Relaxed structures from a DFT study of these cases:
- an α-In2Se3-type monolayer of Ga2S3 in its polar form; the polar form is taken with its fourfold metal below and sixfold above
- an α-In2Se3-type monolayer of Ga2S3 at the transition state of uniform reversal with its dipole like the polar form's; the polar form is taken with its fourfold metal below and sixfold above
- an α-In2Se3-type monolayer of Ga2S3 at the transition state of uniform reversal with its dipole opposite to the polar form's; the polar form is taken with its fourfold metal below and sixfold above

They can include metastable forms, forms that only their symmetry keeps from distorting, and reference structures, such as a clean host or a free molecule. Many lattices were held, and may come from another functional.

A free-standing sheet (2 Ga and 3 S atoms), relaxed in r2SCAN+rVV10:
5
Lattice="3.1116 -1.7965 0 3.1116 1.7965 0 0 0 20" pbc="T T F"
S 2.414 -1.208 6.985
Ga 1.344 0.599 8.047
S 2.34 0.326 10
Ga 4.717 -0.745 11.953
S 3.705 1.028 13.015

A free-standing sheet (2 Ga and 3 S atoms), relaxed in PBEsol:
5
Lattice="3.1061 -1.7933 0 3.1061 1.7933 0 0 0 20" pbc="T T F"
S 2.333 -1.302 7.02
Ga 1.264 0.492 8.096
S 2.394 0.292 10
Ga 4.761 -0.623 11.904
S 3.744 1.141 12.98

A free-standing sheet (2 Ga and 3 S atoms), relaxed in LDA:
5
Lattice="3.0784 -1.7773 0 3.0784 1.7773 0 0 0 20" pbc="T T F"
S 5.142 0.15 7.146
Ga 1.019 0.107 8.24
S 2.475 0.23 10
Ga 4.932 -0.225 11.76
S 0.799 -0.263 12.854
